First-principles data

Compound	Symmetry	Theory	Result
tetragonal Pd2PtHf	P4/mmm, #123	r2SCAN	V/N 15.8 Å3/atom
monoclinic CoTeBr	C2/m, #12	r2SCAN+rVV10	cell parameter a 13.38 angstrom; b-axis length 3.591 angstrom; length of lattice vector c 6.446 angstrom